DFT results

compound  space group  system  theory  remark  vacuum work function [eV]  observed
ThPb  -  (11-20)-cut slab, ≈9-Å-thick layer  DFT (r2SCAN)  -  3.20  -
rutile chromium dioxide (100) surface  #136  4.4 Å thick film  DFT-PBE  -  5.89  -
PdNiSi2 (100) surface  #31  8.5 Å thick film  DFT-PBE  -  4.76  -
TiMoC (100) surface  #119  6.4 Å thick film  DFT-PBE  -  3.95  -
AuInSn  -  (110)-cut slab, approximately 9 Å thick, with Al on the outermost In sites  DFT-PBE  -  4.22  -
Zr2S2SeTe  #6  freestanding sheet, N = 2 layers  DFT (LDA)  -  5.23  -
Pd2SiGe (010) surface  #26  18.5 Å thick film  DFT-PBEsol  -  4.41  -
HfTe2  P-3m1  sheet, 5 layers  DFT (r2SCAN)  -  4.83  -
rhombohedral antimony (10-11) surface  -  10.8 Å thick film  DFT-PBE  -  4.51  Sb (rhombohedral, R-3m): work function = 4.6 eV
Pb3C2Ge (11-20) surface  #156  3.9 Å thick film  WC  doubtful  4.24  -
Pd4Se (001) surface  #114  8.5 Å thick film  DFT (r2SCAN)  -  4.77  -
GdRuPdSi2  I-4m2  (100) surface, 4.1 Å film  DFT (r2SCAN)  -  4.19  -
TiNbSi4 (010) surface  #38  3.5 Å thick film  RPBE  -  4.54  -
RuCuAl4 (11-20) surface  #166  8.1 Å thick film  vdW-DF2  -  4.28  -
MoNi  -  (110)-cut slab, ~11 Å thick ({100} of the parent cubic lattice)  revPBE  -  4.14  -
ThFe2CSi (100) surface  #63  3.9 Å thick film  DFT-PBEsol  -  4.06  -